Calculated properties

Formula  Space group  System  Theory  Remark  E_strain at 13% biaxial strain [meV per atom]  E_strain at 14% biaxial strain [meV per atom]
Ru  Fm-3m, No. 225  isotropic in-plane tensile strain, (100) orientation, out-of-plane lattice spacing optimized  DFT (r2SCAN)  run without spin, though a magnetic state lies lower at the highest stress; past the first instability in r2SCAN  518.8  522.4